Formula  Space group  System  Theory  Remark  Defect formation energy [eV]
LiPdGa2  Fm-3m  neutral vacancy on the Pd sublattice (V_Pd), supercell size: 32 atoms, reference: pure elements  PBE  doubtful: it includes the strain energy of another functional's geometry  2.1
SnCSi6  P-42m  neutral Cu interstitial defect (Cu_i), supercell size: 32 atoms, reference: pure elements  PET-OMat-S (machine-learned potential)  -  0.5
pyrargyrite (silver orthothioantimonite)  R3c  neutral vacancy on the Sb sublattice (V_Sb), supercell size: 28 atoms, reference: pure elements  r2SCAN  doubtful: it includes the strain energy of another functional's geometry  3.5
Co3NiSi8  Cmmm  neutral Co vacancy (site 1 of 2), 24-atom cell, from the pure elements  PBEsol  -  3.0
PtPdGe2  Pmn2_1  neutral vacancy on the Pt sublattice (V_Pt), supercell size: 32 atoms, reference: pure elements  PBE  -  1.5
red copper oxide  Pn-3m  neutral interstitial O (O_i), 24-atom cell, Cu-rich growth conditions  PBE  -  1.4
Ga3SbAs2  P3m1  neutral Ga interstitial, 24-atom cell, from the pure elements  r2SCAN  doubtful: it includes the strain energy of another functional's geometry  2.1
L12 CuPt3  -  neutral antisite Cu on the Pt sublattice (Cu_Pt), 32-atom cell, Pt-rich growth conditions  SevenNet-0 (machine-learned potential)  -  0.3
Al2CS  R-3m  neutral vacancy on the C sublattice (V_C), supercell size: 28 atoms, reference: pure elements  PBEsol  -  1.9
ordered Al0.75Ga0.25N  Pm-3m  neutral vacancy on the N sublattice (V_N) (next to 6 Al), supercell size: 32 atoms, reference: pure elements  LDA  doubtful: it includes the strain energy of another functional's geometry  6.2
GaAlPN  Pmm2  neutral interstitial Al (Al_i), supercell size: 32 atoms, reference: pure elements  RPBE  doubtful: it includes the strain energy of another functional's geometry  2.6
Ga4AlAs2Sb3  R3m  neutral vacancy on the Sb sublattice (V_Sb) (next to 1 Al and 3 Ga), supercell size: 30 atoms, reference: pure elements  optB88-vdW  doubtful: it includes the strain energy of another functional's geometry  2.0